First-principles data

* rhombohedral CaSrF₄ (R3̄m, no. 166), +3% biaxial strain in the (0001) plane: PBE lowest optical phonon frequency at Γ (imaginary shown as negative) 111.5 cm-1
* Nb4FeS8 (F-43m): PET-OMat-S (machine-learned potential) bulk modulus B 80 GPa
* Ti4In2CO (P-3m1), -0.5% biaxial strain in the (0001) plane: PBEsol ε⊥ (normal to the (0001) plane) 0.370 %
* SnSeTe (R3m), on the lattice of MoSeTe: r²SCAN+rVV10 N(E) within ~0.2 eV of EF 0.565 states/eV per atom, Fermi velocity averaged over the Fermi surface 7.504 10⁵ m/s
* cubic InLi₃ (Fm3̄m, no. 225): SCAN N(E) within ~0.2 eV of EF 0.380 states/eV per atom, Fermi velocity averaged over the Fermi surface 8.903 10⁵ m/s
* trigonal ZnHg₂Se₃ (P3m1, no. 156): PBEsol heat of formation -0.32 eV per atom
* MgZnSn2O6 (R3): PBE+D3(BJ) mh* (harmonic average over directions) 2.152 m0
* monoclinic Ga₃In₃As₅Sb (Cm, no. 8), +0.75% uniaxial strain along [010]: PET-MAD-S 1.6 (machine-learned potential) mean atomic volume 26.6 Å^3/atom
* monoclinic SnSi₃Ge₄ (Cm, no. 8), Cm order with 42% unlike pairs: GFN1-xTB (tight binding) (remark: doubtful: the gap is so narrow that the bands may be crossed or inverted) calculated electronic band gap 0.12 eV
* monoclinic Nb₃AsP₂ (Cm, no. 8): PET-OMAD-S (machine-learned potential) mean atomic volume 16.1 Å^3/atom
* monoclinic Ge₅Si₁₁ (Pm, no. 6), -1% biaxial strain in the (001) plane: MACE-MPA-0 (machine-learned potential) mean atomic volume 20.9 Å^3/atom
* Co7Cu3 (Amm2), +1% uniaxial strain along [010]: PBEsol magnetic moment per atom 1.10 μ_B/atom